DFT results

1. ordered CdS0.4Se0.4Te0.2 (C2/m): BLYP (remark: doubtful: it includes the strain energy of another functional's geometry) formation energy -0.34 eV/atom
2. RbIrAsO6 (P312): MACE-MPA-0 (machine-learned potential) formation energy -1.26 eV/atom
3. H3PO4 (Cm): TASK theoretical electronic band gap 8.57 eV
4. CO2 (Pa-3), under an applied pressure of 2 GPa: r2SCAN+D3(BJ) (remark: doubtful) hole eff. mass (directional harmonic avg.) 3.550 mₑ
5. NaZrPO5 (C2/c), +3.6% biaxial strain in the (001) plane: GAM (remark: doubtful) hole eff. mass (directional harmonic avg.) 0.955 mₑ
6. Ba5V5O14 (P-3m1), +0.5% (0001) biaxial strain: PET-OMat-S (machine-learned potential) ΔE vs. the undeformed cell 0.448 meV per atom, average of the two in-plane principal stresses (tension taken as positive) 0.922 GPa
7. CoGaGe (Pnma), -2.25% (001) biaxial strain: BEEF-vdW D(E) averaged from about 0.4 eV below to about 0.4 eV above EF 0.632 states/eV per atom, ΔE vs. the undeformed cell 7.636 meV per atom, average of the two in-plane principal stresses (tension taken as positive) -3.556 GPa
8. Pd5Mn2Sb (I4/mmm): SevenNet-0 (machine-learned potential) mean atomic volume 15.4 Å³ per atom
9. LuInC3N6 (R3): MACE-MPA-0 (machine-learned potential) formation energy -0.44 eV/atom
10. LaCr4Se8 (R-3m), spin-polarized, FM: r2SCAN formation energy -1.06 eV/atom
11. Sr2Sn2Bi (Cmmm): MACE-MPA-0 (machine-learned potential) minimum optical phonon frequency ω_min at the Γ point (imaginary modes negative) 28.33 cm-1
12. KLa2NbO6 (R3): r2SCAN (remark: doubtful) effective mass of electrons 3.58 mₑ
13. RuAgF6 (R-3), +2.4% uniaxial strain along [0001], other dimensions held: SCAN (remark: doubtful: the run may have ended in a false, metastable or unconverged electronic or spin state) theoretical electronic band gap 0.00 eV
14. Zn7S5Se2 (R-3m), under an applied pressure of 4 GPa: r2SCAN D(E) averaged from about 0.4 eV below to about 0.4 eV above EF 0.122 states/eV per atom
15. PbZnSe2 (Pmc2_1): r2SCAN theoretical direct gap Eg,dir 2.000 eV
16. Mo4ZrSTe9 (Cm): HISS D(E) averaged from about 0.4 eV below to about 0.4 eV above EF 0.175 states/eV per atom